Calculated properties

Task: estimate the PBE+U result for LiCoAs₂O₇ in C2.
Answer: V/N 12 Å³/atom

Task: estimate the PBEsol result for ordered Ga₀.₂₅Sc₀.₂₅In₀.₅N in I-4m2.
Answer: V/N 12 Å³/atom

Task: estimate the PBEsol result for NbRu₃ in I4/mmm.
Answer: V/N 14 Å³/atom

Task: estimate the MACE-MPA-0 (machine-learned potential) result for Sc₅GeSeS₄ in C2/m.
Answer: V/N 20 Å³/atom